Simulation summary

1. YCdCsF₆ in P312: DSH calculated minimum vertical band gap 11.43 eV
2. CoAuLi₂O₄ in Pm: DFT-HSE06 magnetic moment 0.00 Bohr magnetons per atom